Computed values

Within DFT-LDA, a rutile TiO2 supercell (16 formula units) containing 1 oxygen vacancy and 2 Al substituting for Ti (lowest arrangement found, (101) film strained 50% of the way to the lattice of RuO2, space group P1, the ideal rutile cell's axes) (remark: the same calculation in r2SCAN+rVV10 missed its lab check; the rutile cell can't hold a distortion that may lower it; for one orientation of the dopants; the cell is polar, so this may be a frozen ferroelectric's response; r2SCAN+rVV10 missed a lab check of how strain shifts anatase's soft mode; undoped rutile TiO2 comes out much too soft) is found to have a soft-mode frequency (E ∥ a) of 88 1/cm, a b-axis soft-mode frequency of 88 1/cm, a soft-mode frequency along the c axis of 62 1/cm, an a-axis soft-mode contribution normalized to the a-axis ionic dielectric constant of 0.32, a proportion of the ionic dielectric response along b arising from the soft phonon of 0.28 and a soft-mode fraction of the ionic dielectric constant along c of 0.61.
a (110) superlattice of rutile TiO2 and ZrO2 (2 and 1 cation planes in turn, stress-free, space group P-1, the ideal rutile cell's axes a ≤ b) was studied in GGA-PBEsol (remark: the same calculation in r2SCAN+rVV10 missed its lab check; the rutile cell can't hold a distortion that may lower it; undoped rutile TiO2 comes out much too soft), where its soft-mode frequency (E ∥ a) equals 143 1/cm, its b-axis soft-mode frequency equals 143 1/cm, its soft-mode frequency along the c axis equals 89 1/cm, its a-axis soft-mode contribution normalized to the a-axis ionic dielectric constant equals 0.46, its proportion of the ionic dielectric response along b arising from the soft phonon equals 0.56 and its soft-mode fraction of the ionic dielectric constant along c equals 0.15.
CaTiO3 perovskite with 2 Sc on Ti sites and 1 oxygen vacancy per 8 f.u. (lowest arrangement found, stress-free, space group P1, pseudocubic axes a ≤ b ≤ c) was studied in r2SCAN+rVV10 (remark: this method missed its lab check; the cell is polar, so this may be a frozen ferroelectric's response), where its soft-mode frequency (E ∥ a) equals 90 1/cm, its b-axis soft-mode frequency equals 132 1/cm, its soft-mode frequency along the c axis equals 118 1/cm, its a-axis soft-mode contribution normalized to the a-axis ionic dielectric constant equals 0.13, its proportion of the ionic dielectric response along b arising from the soft phonon equals 0.22 and its soft-mode fraction of the ionic dielectric constant along c equals 0.08.
Within DFT-LDA, the rutile phase of TiO2 ((101) film at 0% biaxial strain, space group P42/mnm, the ideal rutile cell's axes) (remark: the same calculation in r2SCAN+rVV10 missed its lab check; r2SCAN+rVV10 missed a lab check of how strain shifts anatase's soft mode; undoped rutile TiO2 comes out much too soft) is found to have a soft-mode frequency (E ∥ a) of 130 1/cm, a b-axis soft-mode frequency of 129 1/cm, a soft-mode frequency along the c axis of 123 1/cm, an a-axis soft-mode contribution normalized to the a-axis ionic dielectric constant of 0.97, a proportion of the ionic dielectric response along b arising from the soft phonon of 0.97 and a soft-mode fraction of the ionic dielectric constant along c of 1.